[PBEsol (partly with r2SCAN force constants) + T-matrix and Boltzmann transport] 4H-carborundum in P6₃mc, hexagonal, cobalt-on-carbon substitution (Co_C), 4H polytype, quasi-cubic (k) C site, charge -1, Co relaxed off the site, like an interstitial beside a vacancy, no free-carrier scattering, 1e20 defects/cm³, averaged over directions (remark: the same calculation in r2SCAN missed its lab check on dopants that give free carriers; the defect's scattering is probably a little low; from a small supercell, whose images affect the defect strongly): lattice thermal conductivity κ_L at 300 K including only the force-constant perturbation of the defect = 150 W/m·K